- Hf3TiBr10I2 (Cm, #8): rVV10 magnetic moment per atom 0.06 μB/atom
- Ir2CoPt(11-20) slab (R3m, #160), d_slab = 6.7 Å: HSE06 magnetic moment per atom 0.84 μB/atom
- NiPbF6(10-10) slab (R-3, #148), d_slab = 6.0 Å: HISS magnetic moment per atom 0.25 μB/atom
- MoRhCo2 (P3m1): HSE06 magnetic moment per atom 1.02 μB/atom
- RhSeSO8 (Cm): vdW-DF magnetic moment per atom 0.09 μB/atom
- Ba2CuP2O8 (C2/m), (001) surface, 19.8 Å film: PBEsol (remark: not the ground state) magnetic moment per atom 0.08 μB/atom
- Co2NiCu (P3m1), (11-20) surface, 4.9 Å film: r2SCAN magnetic moment per atom 1.12 μB/atom
- NbMoCo4(10-10) slab (P-3m1, #164), d_slab = 4.0 Å: HSE06 (remark: doubtful) magnetic moment per atom 1.25 μB/atom
- Tl2VCl3F3 (Fmm2, #42): PBEsol magnetic moment per atom 0.11 μB/atom
- Mg3Pr (Fm-3m, #225): PBEsol+SOC magnetic moment per atom 0.58 μB/atom
- NiMoO4 (nickel molybdate) (Cmcm, #63), (110) slab, d_slab = 4.7 Å: optB88-vdW magnetic moment per atom 0.33 μB/atom
- FePt2(001) slab (I4/mmm, #139), d_slab = 22.6 Å: LDA magnetic moment per atom 1.20 μB/atom